Computed values

We ran DFT-LDA on the (010) surface of orthorhombic CoFe (Cmme) (5.9 Å thin film) and found that its net moment is 2.17 μB/atom.
When the (110) surface of tetragonal RhAg$_3$Zn$_4$ (P4/mmm) (8.6 Å thin film) is calculated with DFT (PBEsol), the theoretical band gap is 0.00 eV.
When Sr2InSn (P21/m) is calculated with sX-LDA, the density of states within about 0.2 eV of the Fermi level is 0.542 states/eV per atom.
We ran DFT (r2SCAN) on Sc2Ru3Ni (R-3m) and found that its theoretical band gap is 0.00 eV.